Simulation summary

Task: estimate the rVV10 result for a sheet of TiSTe (P2/m) (1 layer).
Answer: E_f -0.9 eV/atom

Q: What does GGA-PBEsol give for Ti2Hf2N3 (C2/m)?
A: The E_f is -1.7 eV/atom.